First-principles data

[r2SCAN+rVV10] IrTeI in P21/m: ΔE_hull = 57 meV atom⁻¹, cohesive energy of the solid = 4.07 eV atom⁻¹, theoretical density = 8.86 g/cm³, formation energy E_f calculated with spin–orbit coupling (SOC) = -0.184 eV atom⁻¹
[r2SCAN] Zn2InVO6 in C2/c: avg. Bader charge (Zn) = 1.37 e, avg. Bader charge (In) = 1.98 e, avg. Bader charge (V) = 2.25 e, avg. Bader charge (O) = -1.16 e
[r2SCAN] CaPt2GaAl in I-4m2: lightness (L*) = 87, CIELAB a* = -6, CIE 1976 b* coordinate = 20, chroma in the CIE L*a*b* colour space = 20
[r2SCAN] CaY15O24 in C2: C11 = 232 GPa, C12 = 112 GPa, C13 = 89.5 GPa, C22 = 206 GPa, C23 = 111 GPa, C33 = 223 GPa